Calculated properties

| Compound | Case | Method | Remark | Result |
|---|---|---|---|---|
| MoO$_{2}$Cl$_{2}$/hydroxylated bixbyite In$_{2}$O$_{3}$(111), bridging OH density 3.4 nm⁻² | molecular adsorbate, areal density 0.56 nm⁻² | r²SCAN+rVV10 | a bond of the surface opens | deformation energy of the surface 4.11 eV; deformation energy of the adsorbate 2.50 eV; interaction energy of the deformed adsorbate and surface -9.42 eV; nonlocal dispersion term of the adsorption energy -0.51 eV; zero-point energy change on adsorption 0.03 eV; highest harmonic wavenumber of the adsorbate 1003 cm-1 |
| pristine W(110) compared to a-SiO$_{2}$ with a surface OH density of 4.1 per nm² | initial uptake of HfI4 after the inhibitor bis(dimethylamino)dimethylsilane (100 Pa; a full layer wherever it stays), partial pressure of the precursor: 10 Pa | transition-state theory on r²SCAN+rVV10 (no better than guessing on published processes) | this method missed its lab check on sticking probabilities; first steps on ideal surfaces, not a film's selectivity; one patch of a glass that a learned potential made; the limits are for a further step that takes 1 s or no time; the reference surface relaxed to a lower form; the slab has a lower form; this approach missed its lab check on selectivity; uptake on SiO2 may be too high; uptake on W(110) is rough | lower limit of log10 of the uptake rate on W(110) over that on SiO2 (150 °C) -6.4; lower limit of log10 of the uptake rate on W(110) over that on SiO2 (250 °C) -5.0; lower limit of log10 of the uptake rate on W(110) over that on SiO2 (350 °C) -4.1; upper limit of log10 of the uptake rate on W(110) over that on SiO2 (150 °C) -3.5; upper limit of log10 of the uptake rate on W(110) over that on SiO2 (250 °C) -2.7; upper limit of log10 of the uptake rate on W(110) over that on SiO2 (350 °C) -2.2 |
| clean (111) facet of Cu | reaction Hf(NO3)4 → HfN4O12* (with its ring open) at a full inhibitor layer of acetylacetone (enol) (bound by Hacac → C5H7O2* + ½ H2; 2.7 per nm²), less one molecule per cell,, lateral cell area 1.48 nm², under 10 Pa of gas | transition-state theory on r²SCAN+rVV10 | not checked against measurements; an upper limit; with estimated vibrations | log10 of the reaction probability per collision (250 °C) 0.0 |
| Ge(001)-(2×1):H | reaction Si (second layer) + Ge (top layer) → Si (top layer) + Ge (second layer) (direct exchange between the top two layers; the two bonded atoms swap places directly, with no adatom or vacancy to help), slab model with a 2.56 nm² lateral cell | HSE06-D3(BJ)//r²SCAN+rVV10 | not checked against measurements | reaction energy -0.12 eV |
| interstitial H in amorphous In-Zn-O with an In/Zn atomic ratio of 1/3 | number of atoms: 153, sample index: 7 | r2SCAN | a learned potential made the glass; the activation energy is too high, to judge by measurements | long-range migration barrier from the deepest site (charge +1) 1.35 eV |
| surface reaction BHCl$_{2}$_ads → BHCl_ads + Cl_ads on single-crystal Rh(111) | - | RPBE//rev-vdW-DF2 | further bonds break past the saddle | activation barrier from the adsorbed reactant 0.15 eV; energy of the transition state relative to the gas-phase reactant -0.52 eV |
| the gas-phase ion-pair formation e⁻ + BClI → BCl⁺ + I⁻ + e⁻ | - | r²SCAN-D4//ωB97X-D3(BJ) | not checked against measurements | thermochemical threshold energy at 0 K 8.87 eV |
| the gas-phase dissociative electron attachment e⁻ + LaBr3 → LaBr2 + Br⁻ | - | B2GP-PLYP-D3(BJ)//ωB97X-D3(BJ) | not checked against measurements | thermochemical threshold energy at 0 K 1.39 eV |
| monoclinic HfO$_{2}$ | Rh at the Hf position, charge -1, atom: Hf with 7 O at 2.06 to 2.24 Å, 3.8 Å from the defect | r2SCAN | - | Bader charge of Hf (ground state) 2.64 e; change in the Bader charge of Hf (from the perfect crystal) -0.01 e |
| a-InGaZnO (In:Ga:Zn = 1:3:2) | O atom (bonded to 2 Ga and 1 Zn; 3.03 Å from the defect) at an O vacancy (charge 0; the missing O was bonded to 1 In, 1 Ga and 2 Zn; nearest metals Ga at 1.4 Å, Zn at 1.4 Å, In at 2.5 Å, Zn at 2.7 Å and Zn at 3.4 Å) | LAK on r²SCAN geometries | such values missed their lab check; a learned potential made the glass | quadrupole coupling C_Q of ¹⁷O 4.28 MHz |
| single Cr atom on freestanding 1H-MoTe$_{2}$ monolayer with one Te vacancy in the top Te layer | adatom arriving from the upper side, at its relaxed position, 62-atom periodic layer | HSE06+rVV10 on r²SCAN+rVV10 geometries | - | highest filled level relative to the vacuum (on the atom's side) -5.14 eV; lowest empty level relative to the vacuum (on the atom's side) -4.09 eV |
| Si in place of Al at the 180° domain wall on (21-30) in wurtzite AlN | an IDB* with a kink every 2½ cells, whose step moves those kinks, at +4% biaxial strain across the polar axis, charge +1, one defect per 83 Å² of wall | r²SCAN+rVV10 | not checked against measurements; uncorrected for its images' field, which can attract the wall | barrier for the wall to step through the defect (easier direction) 1.231 eV; barrier for the wall to step through the defect (harder direction) 1.233 eV; highest overall climb for the wall to pass the defect (easier direction) 1.284 eV; highest overall climb for the wall to pass the defect (harder direction) 1.335 eV |
| hydroxylated wurtzite ZnO(0001) with 5.6 bridging OH per nm², after replacing 5.5 OH per nm² by F | reaction OH(surface) + 1/2 F2(g) → F(surface) + 1/2 O2(g) + 1/2 H2(g), periodic surface cell, 1.08 nm² in area | r²SCAN+rVV10 | not checked against measurements; the polar slab has an unscreened field | mean reaction energy (from zero up to this coverage) -0.70 eV |
| a-InGaZnO (In:Ga:Zn = 1:4:1) | Ga atom (neighbours O at 1.83, 1.84 and 1.86 Å; nearest metal Zn at 2.81 Å; 1.77 Å from the defect) with the most spin in its sphere at an O vacancy (charge +1; the missing O was bonded to 2 Ga and 1 Zn; nearest metals Zn at 1.8 Å, Ga at 1.8 Å, Ga at 2.3 Å, Zn at 3.5 Å and In at 3.6 Å) | r2SCAN | a learned potential made the glass; this form is never the stable one in HSE06 | net s spin on the atom (in its PAW sphere) 0.093 electrons; net p spin on the atom (in its PAW sphere) 0.109 electrons; net d spin on the atom (in its PAW sphere) 0.011 electrons |
| bare Mo(110) against β-Si$_{3}$N$_{4}$(0001) with OH and NH densities of 6.0 and 6.0 nm⁻² | initial uptake of MoCl5 after the inhibitor aniline (100 Pa; a full layer wherever it stays), partial pressure of the precursor: 10 Pa | transition-state theory on rev-vdW-DF2//r²SCAN+rVV10 (no better than guessing on published processes) | this method missed its lab check on sticking probabilities; first steps on ideal surfaces, not a film's selectivity; the limits are for a further step that takes 1 s or no time; the slab has a lower form; this approach missed its lab check on selectivity; uptake on hydroxylated Si3N4 may be too high | lower limit of log10 of the uptake rate on Mo(110) over that on hydroxylated Si3N4 (250 °C) 3.6; upper limit of log10 of the uptake rate on Mo(110) over that on hydroxylated Si3N4 (250 °C) 6.5 |
| reaction Co(CO)* → Co* + CO* on Co/Si-terminated CoSi(100) precovered with 9.4 SiCl per nm² | slab area 1.17 × 10⁻¹⁴ cm² per cell | RPBE//rev-vdW-DF2 | this method puts whole depositions too far uphill; the layer rearranges into a higher form than its reference, and a lower one may exist | reaction energy (each species adsorbed separately) 0.33 eV |